DFT results

compound & symmetry & method & heat of formation [eV atom⁻¹] \\
\hline
TiAuAl & Immm & PET-OMAD-S (machine-learned potential) & -0.51 \\
Al$_{2}$Ru & I4/mmm, #139 & GAM & -0.68 \\